Computed values

Zr3Nb2Ge3 [P63/mcm, No. 193] | DFT-r2SCAN | absolute value of eQV_zz/h at the niobium nucleus 34.0 MHz | highest Nb NQR frequency 5.67 MHz | main component V_zz of the EFG tensor at Ge 6.36 ×10²¹ V/m² | quadrupole asymmetry parameter for germanium 0.34 | absolute value of eQV_zz/h at the germanium nucleus 30.1 MHz | highest Ge NQR frequency 4.98 MHz
Cu(BF4)F [P4/n, No. 85] | r²SCAN+U | magnetic moment per atom 0.0 μ_B/atom